First-principles data

Within r²SCAN+rVV10, cubic CsPbCl$_3$ (100) grown on cubic InP (100), fit 2 is found to have an ideal work of separation (W$_{sep}$) of 0.814 J/m^2, a minimum distance across the interface d$_{min}$ of 2.54 Å and an interfacial dipole energy of -0.0443 eV.

rhombohedral NaYS$_2$ (0001) grown on pyrochlore-type La$_2$Zr$_2$O$_7$ (110) was studied in r²SCAN+rVV10, where its ideal work of separation (W$_{sep}$) equals 0.663 J/m^2, its minimum distance across the interface d$_{min}$ equals 2.25 Å and its interfacial dipole energy equals -1.04 eV.

Within r²SCAN+rVV10, tetragonal ZnSiAs$_2$ (110) grown on tetragonal Si$_3$Ge (112) [diamond structure (110)] is found to have an ideal work of separation (W$_{sep}$) of 2.45 J/m^2, a minimum distance across the interface d$_{min}$ of 2.34 Å and an interfacial dipole energy of -0.217 eV.

rhombohedral NaErS$_2$ (0001) grown on rhombohedral RbErO$_2$ (10$\bar{1}$4) was studied in r²SCAN+rVV10, where its ideal work of separation (W$_{sep}$) equals 0.693 J/m^2, its minimum distance across the interface d$_{min}$ equals 2.17 Å and its interfacial dipole energy equals -0.459 eV.

Within r²SCAN+rVV10, the tetragonal zirconia-structured ZrO$_2$ (101)–Ir (111) interface (remark: this method failed a lab check: a work of adhesion's change between two substrates) is found to have a separation work of 1.47 J/m^2, a min(W$_{sep}$, 2γ_metal) of 1.47 J/m^2 and an equilibrium contact angle of 120 degrees.

tetragonal LaOF (100) grown on post-perovskite CaPtO$_3$ (110) was studied in r²SCAN+rVV10, where its ideal work of separation (W$_{sep}$) equals 1.42 J/m^2, its minimum distance across the interface d$_{min}$ equals 2.06 Å and its interfacial dipole energy equals -1.60 eV.

Within r²SCAN+rVV10, hexagonal Hf$_3$Al$_3$C$_5$ (0001) grown on tetragonal NbP (101) is found to have an ideal work of separation (W$_{sep}$) of 3.04 J/m^2, a minimum distance across the interface d$_{min}$ of 2.29 Å and a ΔΦ (Hf$_3$Al$_3$C$_5$ relative to NbP) of -2.66 eV.

P42/mnm RuO2(110) on Pm-3m HoMg(110) was studied in r²SCAN+rVV10, where its ideal work of separation (W$_{sep}$) equals 6.47 J/m^2, its minimum distance across the interface d$_{min}$ equals 2.00 Å and its ΔΦ (RuO$_2$ relative to HoMg) equals 1.72 eV.

Within r²SCAN+rVV10, Fm-3m Au(100) on P63/mmc LaSeF(10-14), fit 3 (remark: this method failed a lab check: work of separation) is found to have an ideal work of separation (W$_{sep}$) of 1.03 J/m^2.

face-centered cubic Au (111) grown on fcc Cu (111) was studied in r²SCAN+rVV10, where its ideal work of separation (W$_{sep}$) equals 2.87 J/m^2, its minimum distance across the interface d$_{min}$ equals 2.49 Å and its ΔΦ (Au relative to Cu) equals 0.344 eV.

Within r²SCAN+rVV10, tetragonal Mo$_3$B$_2$ (201) grown on face-centered cubic Au (100) is found to have an ideal work of separation (W$_{sep}$) of 3.14 J/m^2, a minimum distance across the interface d$_{min}$ of 2.16 Å and a ΔΦ (Mo$_3$B$_2$ relative to Au) of -0.345 eV.

orthorhombic YAlO$_3$ (100) grown on rhombohedral MgTiO$_3$ (10$\bar{1}$4) was studied in r²SCAN+rVV10, where its ideal work of separation (W$_{sep}$) equals 2.17 J/m^2, its minimum distance across the interface d$_{min}$ equals 1.95 Å and its interfacial dipole energy equals 0.00170 eV.

P63/mmc Ta3AlC2(0001) on R-3c AlF3(0001) was studied in r²SCAN+rVV10 (remark: this method failed a lab check: work of separation), where its ideal work of separation (W$_{sep}$) equals 2.05 J/m^2.

the ZrO2-terminated BaZrO$_3$ (001)–Ni (111) interface was studied in r²SCAN+rVV10 (remark: this method failed a lab check: a work of adhesion's change between two substrates), where its separation work equals 1.56 J/m^2, its min(W$_{sep}$, 2γ_metal) equals 1.56 J/m^2 and its equilibrium contact angle equals 112 degrees.

Within r²SCAN+rVV10, P4/nmm ZrSiS(001) on P-3m1 Ge2As2Te5(0001) (remark: this method failed a lab check: work of separation) is found to have an ideal work of separation (W$_{sep}$) of 0.355 J/m^2.

Within r²SCAN+rVV10, FeB-type ZrGe (110) grown on cubic CdTe (110) (remark: this method failed a lab check: work of separation) is found to have an ideal work of separation (W$_{sep}$) of 0.937 J/m^2.

Within r²SCAN+rVV10, the Li$_2$O (111)–W (110) interface (remark: this method failed a lab check: a work of adhesion's change between two substrates) is found to have a separation work of 0.640 J/m^2, a min(W$_{sep}$, 2γ_metal) of 0.642 J/m^2 and an equilibrium contact angle of 147 degrees.

Within r²SCAN+rVV10, tetragonal BiOF (001) grown on cubic InP (100) is found to have an ideal work of separation (W$_{sep}$) of 0.469 J/m^2, a minimum distance across the interface d$_{min}$ of 2.35 Å and an interfacial dipole energy of -0.746 eV.

Within r²SCAN+rVV10, cubic AlAs (110) grown on trigonal HfSe$_2$ (0001) is found to have an ideal work of separation (W$_{sep}$) of 0.217 J/m^2, a minimum distance across the interface d$_{min}$ of 3.39 Å and an interfacial dipole energy of -0.0554 eV.

P63/mmc LaSeF(10-10) on Pnma MoO3(100) was studied in r²SCAN+rVV10, where its ideal work of separation (W$_{sep}$) equals 0.367 J/m^2, its minimum distance across the interface d$_{min}$ equals 2.49 Å and its interfacial dipole energy equals -1.20 eV.

rhombohedral GeTe (11$\bar{2}$0) grown on rhombohedral YOF (01$\bar{1}$2) was studied in r²SCAN+rVV10, where its ideal work of separation (W$_{sep}$) equals 0.441 J/m^2, its minimum distance across the interface d$_{min}$ equals 1.95 Å and its interfacial dipole energy equals 1.13 eV.

Within r²SCAN+rVV10, Cmcm ZrTe5(010) on Amm2 La4O4Se3(100) (remark: this method failed a lab check: work of separation) is found to have an ideal work of separation (W$_{sep}$) of 0.395 J/m^2.

Within r²SCAN+rVV10, trigonal Cs$_2$PtC$_2$ (11$\bar{2}$0) grown on hexagonal BeO (0001)A is found to have an ideal work of separation (W$_{sep}$) of 0.778 J/m^2, a minimum distance across the interface d$_{min}$ of 2.44 Å and an interfacial dipole energy of -0.555 eV.

orthorhombic BaMgF$_4$ (010) grown on hexagonal WSe$_2$ (0001) was studied in r²SCAN+rVV10, where its ideal work of separation (W$_{sep}$) equals 0.300 J/m^2, its minimum distance across the interface d$_{min}$ equals 3.06 Å and its interfacial dipole energy equals 0.100 eV.